First-principles data

| Formula | Symmetry | Case | Functional | Remark | Result |
|---|---|---|---|---|---|
| As1 Hg1 Sb1 Sr2 | Cmc2_1 | +1% equibiaxial strain in (001) | BEEF-vdW | - | volume 33.0 Å³/atom |
| Pb3O4 (lead oxide) | P2_1/c | - | r2SCAN+rVV10 | - | shear modulus (Hill average) 20.11 GPa; Young's modulus (Hill average) 49.09 GPa; Poisson's ratio (Hill average) 0.220 |
| HfTa4W5 intermetallic | P4/mmm | - | WC | - | density of states within about 0.2 eV of the Fermi level 0.900 states/eV per atom |
| Ca2TiO4 (calcium titanium oxide) | P4_122 | - | DFT (r2SCAN) | - | volume 13.6 Å³/atom |
| PdCu4Ga intermetallic | F-43m | - | MACE-MPA-0 (machine-learned potential) | - | volume 13.3 Å³/atom |
| InGaN2 | P-3m1 | - | DFT (r2SCAN) | doubtful | hole mass (harmonic mean over directions) 0.677 m_e |
| Br6 I1 Rb1 | P-1 | - | MGGAC | - | calculated smallest direct gap 2.576 eV |
| C14H8N2Se3 | Pca21 | at 2 GPa | r2SCAN+D3(BJ) | - | calculated band gap 1.30 eV |
| C3 Ge1 Si6 | R3m | 4.5 GPa | rev-vdW-DF2 | - | density of states within about 0.2 eV of the Fermi level 0.292 states/eV per atom |
| NiAuIn3 intermetallic | P2/m | - | DFT (r2SCAN) | - | density of states within about 0.2 eV of the Fermi level 0.307 states/eV per atom |
| LiYCu4 | F-43m | - | PET-MAD-S 1.6 (machine-learned potential) | - | bulk modulus 91 GPa |
| TiPtNi2Al4 intermetallic | R3m | - | hybrid DFT (HSE06) | - | density of states within about 0.2 eV of the Fermi level 0.454 states/eV per atom |
| VNb2Cr2N5 (vanadium niobium chromium nitride) | Imm2 | - | hybrid DFT (HSE06) | doubtful: it includes the strain energy of another functional's geometry | energy of formation -0.93 eV/atom |
| Rh2NiCuAl4 intermetallic | Amm2 | - | PET-OMat-S (machine-learned potential) | - | energy of formation -0.74 eV/atom |
| In2TeSe | - | sheet | DFT (PBEsol) | - | mean in-plane Young's modulus of the sheet 45.87 N/m |
| CaCu5-type LaNi5 | - | - | DFT (r2SCAN) | - | density of states within about 0.2 eV of the Fermi level 0.700 states/eV per atom; spin polarisation near the Fermi level -56.59 %; largest spin moment on one atom 0.483 μB |